A 2D form of SiSe (silicon monoselenide) (Cmc21) (3-layer slab) was studied in vdW-DF-cx, where its energy of cleavage equals 0.32 J m-2.